Computed values

Compound; System; Theory; Remark; Nuclear quadrupole coupling constant C_Q of ¹⁷O [MHz]; Quadrupole asymmetry parameter η
amorphous InGaZnO4 of low density (5.53 g/cm³); O atom (bonded to 1 In, 1 Ga and 1 Zn at 1.83 to 2.06 Å), defect-free, quenched sample 3; r²SCAN; "such values missed their lab check; a learned potential made the glass"; 5.47; 0.54